DFT results

r2SCAN+rVV10 predicts that the 180° domain wall on (010) in polar orthorhombic (Pca21) Zr0.75Hf0.25O2 (with the tetragonal pattern kept and the polar layers shifted by half a cell, cations ordered with one Hf in each 12-atom cell) (remark: not checked against measurements) has a change in polarization across the wall (with oxygen staying in its cation tetrahedron) of 107.8 μC/cm² and an expansion across the wall of 8 pm.

PBEsol predicts that the 180° ferroelectric domain wall parallel to (010) in the polar orthorhombic (Pca2_1) phase of ZrO2 (with the tetragonal pattern reversed and the polar layers in register, which is locally Pbca, strained across the polar axis by 0% along a and -1.5% along b) (remark: not checked against measurements) has a change in polarization across the wall (with oxygen staying in its cation tetrahedron) of 114.6 μC/cm².

r2SCAN+rVV10 predicts that the 180° polarization domain wall on (11-20) in wurtzite-structure CuI (armchair-type inversion domain boundary, (0001) biaxial strain -3%) (remark: not checked against measurements) has a change in polarization across the wall of 58.5 μC/cm².

PBEsol gives the 180° ferroelectric domain wall parallel to (100) in the polar orthorhombic (Pca2_1) phase of Hf0.5Zr0.5O2 (with the tetragonal pattern kept and the polar layers shifted by half a cell, cations ordered in planes that alternate along c) (remark: not checked against measurements) a change in polarization across the wall (with oxygen staying in its cation tetrahedron) of 108.8 μC/cm².

r2SCAN+rVV10 gives the head-to-tail 90° domain wall on (011) in polar orthorhombic (Pca21) Hf0.75Zr0.25O2 (a twin that exchanges b and c, by the operation (a,c,-b), cations ordered with one Zr in each 12-atom cell) (remark: not checked against measurements) a change in polarization across the wall (with oxygen staying in its cation tetrahedron) of 76.6 μC/cm² and an expansion across the wall of 8 pm.